r2SCAN gives an In atom (with a share of the trapped electrons; neighbours O at 2.01, 2.19 and 2.31 Å; nearest metal In at 2.72 Å; 2.7 Å from the defect) at interstitial H (charge -1; as a hydroxyl; nearest metals Zn at 2.6 Å, Zn at 2.6 Å, In at 2.7 Å, Ga at 2.8 Å and Ga at 3.1 Å) in low-density amorphous InGaZnO4 (4.75 g/cm³) (remark: such values missed their lab check, which had only other elements; a learned potential made the glass; metals trap two of the electrons, and in HSE06 such forms are almost never as stable as charge +1) a C_Q (e²qQ/h) of ¹¹⁵In of -485 MHz and an electric field gradient asymmetry parameter of 0.47.

HSE06 on r²SCAN geometries predicts that an In atom (bonded to 5 O; 3.75 Å from the defect) at an O vacancy holding one H (charge +1; as H on metal; the missing O was bonded to 4 In; nearest metals In at 2.2 Å, In at 2.3 Å, In at 2.4 Å, In at 2.5 Å and In at 3.7 Å) in a-InGaO (In:Ga = 1:1) (remark: such values missed their lab check, which had only other elements; a learned potential made the glass) has a C_Q (e²qQ/h) of ¹¹⁵In of -167 MHz.

LAK on r²SCAN geometries gives an In atom (bonded to 6 O at 2.15 to 2.32 Å) in amorphous In-Ga-Zn-O (In:Ga:Zn = 10:1:1) (quenched, defect-free, sample ID 1) (remark: such values missed their lab check, which had only other elements; a learned potential made the glass; the sign means little, as η is near 1) a C_Q (e²qQ/h) of ¹¹⁵In of 137 MHz.

r2SCAN gives an In atom (bonded to 6 O; 3.96 Å from the defect) at an O vacancy holding one H (charge -1; as H on metal; the missing O was bonded to 2 In and 1 Ga; nearest metals In at 1.9 Å, Ga at 2.1 Å, In at 2.3 Å, Zn at 2.7 Å and Zn at 3.2 Å) in amorphous In-Ga-Zn-O (In:Ga:Zn = 2:1:1) (remark: such values missed their lab check, which had only other elements; a learned potential made the glass; it may ionize in a larger cell; metals trap two of the electrons, and in HSE06 such forms are almost never as stable as charge +1) a C_Q (e²qQ/h) of ¹¹⁵In of -190 MHz and an electric field gradient asymmetry parameter of 0.34.

LAK on r²SCAN geometries predicts that an In atom (bonded to 4 O; to 5 O without the defect; 2.38 Å from the defect) at an O vacancy (charge 0; the missing O was bonded to 2 In, 1 Ga and 1 Zn; nearest metals Ga at 1.3 Å, In at 2.0 Å, In at 2.4 Å, Zn at 2.5 Å and In at 3.5 Å) in amorphous In-Ga-Zn-O (In:Ga:Zn = 4:1:1) (remark: such values missed their lab check, which had only other elements; a learned potential made the glass) has a C_Q (e²qQ/h) of ¹¹⁵In of 297 MHz.

r²SCAN with semicore states predicts that an In atom (bonded to 6 O at 2.06 to 2.28 Å) in amorphous In-Ga-Zn-O (In:Ga:Zn = 5:1:6) (quenched, defect-free, sample ID 1) (remark: such values missed their lab check, which had only other elements; a learned potential made the glass) has a C_Q (e²qQ/h) of ¹¹⁵In of 194 MHz.

LAK on r²SCAN geometries gives an In atom (bonded to 6 O at 2.16 to 2.36 Å) in glassy In2O3 (quenched, defect-free, sample ID 4) (remark: such values missed their lab check, which had only other elements; a learned potential made the glass) a C_Q (e²qQ/h) of ¹¹⁵In of 187 MHz.

HSE06 on r²SCAN geometries predicts that an In atom (bonded to 6 O; 3.74 Å from the defect) at interstitial H (charge -1; as H on metal; nearest metals In at 1.9 Å, In at 2.1 Å, In at 3.6 Å, In at 3.7 Å and In at 3.8 Å) in a-InZnO (In:Zn = 2:1) (remark: such values missed their lab check, which had only other elements; a learned potential made the glass; usually not the lowest form at this charge; the sign means little, as η is near 1) has a C_Q (e²qQ/h) of ¹¹⁵In of 228 MHz.